{"formula": "Sr2HfTiO6", "sg": "#123", "case": "[100] axis strained uniaxially by -0.5%", "xc": "PBE+U", "mean electron mass [m_e]": 0.64}
{"formula": "titanium arsenide (TiAs)", "sg": "#225", "case": "under biaxial strain of -4.5% in the (001) plane, other dimensions fixed", "xc": "r2SCAN", "density of states within about 0.2 eV of the Fermi level [states/eV per atom]": 0.666, "mean Fermi velocity [10⁵ m/s]": 5.019, "energy relative to the unstrained cell [meV/atom]": 87.85, "mean in-plane stress, positive in tension [GPa]": -19.91}
{"formula": "AlBN2", "sg": "#156", "case": "under 4 GPa pressure", "xc": "mBJ", "mean electron mass [m_e]": 0.50}
{"formula": "ZrSnS4", "case": "freestanding sheet, strained -1% along both in-plane axes", "xc": "PBEsol", "ionization energy [eV]": 6.50}
{"formula": "InCu7O4", "sg": "C2/m", "xc": "MACE-MPA-0 (machine-learned potential)", "bulk modulus [GPa]": 66}
{"formula": "CoPd5Br2", "case": "freestanding sheet", "xc": "PBEsol", "calculated band gap [eV]": 0.00}
{"formula": "lithium bismuthate (LiBiO3)", "sg": "#167", "xc": "mBJ", "remark": "doubtful", "hole mass (harmonic mean over directions) [m_e]": 2.832}
{"formula": "Zr3Si5C8", "sg": "P-4", "xc": "LDA", "energy of formation [eV/atom]": 0.00}